Computed values

compound; method; differential adsorption energy of atomic oxygen at the coverage reached [eV]; adsorption energy averaged over all adsorbed O atoms [eV]
monolayer Rh/Ru(0001) surface with oxygen adsorbed from 100 L of O2 at 600 K; r²SCAN (VASP); -1.16; -1.70
oxygen adsorbed on W(110) after dosing 30 L O2 at 200 K; the mean of r²SCAN and BEEF-vdW; -3.38; -3.86
oxygen on Ru(0001), after 3 L of O2 at 300 K; the mean of r²SCAN and BEEF-vdW; -2.26; -2.71
oxygen adsorbed on Ti(0001) after dosing 4.33 L O2 at 450 K; BEEF-vdW (VASP); -5.50; -5.66